Calculated properties

With HSE06, we obtain for TiO2 (P321) a calculated band gap of 4.01 eV. In experiments on TiO2 (phase not stated), the band gap is 3.03 eV (0 K).
With HSE06, we obtain for Mg1 O5 W1 Zn1 (C2/m, no. 12) a calculated band gap of 4.85 eV.
With HSE06, we obtain for Ge1 Hg1 Na2 O4 (Pmn2₁, no. 31) a calculated band gap of 2.84 eV.
With r²SCAN+rVV10, we obtain for F1 O5 S1 Sb1 (P2₁/c, no. 14) a calculated band gap of 3.33 eV.
Calculations on Cl2 S2 Ta1 (C2/m, no. 12) with HSE06 yield a calculated band gap of 2.33 eV.
Calculations on Gd22 O35 Pb2 (P2/m, no. 10) with HSE06 yield a calculated band gap of 1.98 eV.
Calculations on Lu1 N2 Ti1 (R-3m, no. 166) with r2SCAN yield a calculated band gap of 0.00 eV.
Calculations on NaBa2AlO4 (Cmc21) with HSE06 yield a calculated band gap of 4.41 eV.
Calculations on Al2W3N6 (P6322) with HSE06 yield a calculated band gap of 1.16 eV.
Calculations on CuSbS3 (R-3) with DD-r²SCANH with spin-orbit coupling yield a calculated band gap of 0.71 eV.
With r²SCAN+rVV10, we obtain for Na4 P2 Se6 (P-1, no. 2) a calculated band gap of 2.13 eV.
With DD-RSH-CAM with spin-orbit coupling, we obtain for Th3Sb2F6 (P-62m) a calculated band gap of 1.29 eV.
Calculations on Ca11 Ga2 Li2 Mg21 O36 (P3m1, no. 156) with PBE0 yield a calculated band gap of 5.17 eV.
With HSE06, we obtain for Ag2MgGeSe4 (I-4) a calculated band gap of 1.58 eV.
Calculations on Dy1 Na1 O2 (R-3m, no. 166) with HSE06 (remark: 4f levels left out) yield a calculated band gap of 5.96 eV.
With r2SCAN, we obtain for Mg2ZnN2 (I4/mmm) a calculated band gap of 1.80 eV.
Calculations on Ba1 Bi1 K12 S25 Y13 (P1, no. 1) with r2SCAN yield a calculated band gap of 1.40 eV.
Calculations on Cd2 Ge1 N4 Sn1 (I-42m, no. 121) with HSE06 yield a calculated band gap of 0.75 eV.
Calculations on CuIn2AsTe2 (I-4m2) with HSE06 yield a calculated band gap of 0.63 eV.
Calculations on Mg3 O13 Sn5 (P-1, no. 2) with BEEF-vdW yield a calculated band gap of 1.78 eV.
Calculations on zinc-blende AlAs (F-43m, no. 216) with DD-r²SCANH with spin-orbit coupling yield a calculated band gap of 2.26 eV. Experiment gives it a band gap of 2.16 eV (cubic, indirect).
Calculations on Sc5Nb6N12 (R-3m) with r2SCAN yield a calculated band gap of 0.00 eV.
Calculations on Ba5Sb2O2 (Amm2) with an optimally tuned hybrid with spin-orbit coupling yield a calculated band gap of 1.03 eV.
With r2SCAN, we obtain for N4 Sc2 W1 (Fd-3m, no. 227) a calculated band gap of 1.25 eV.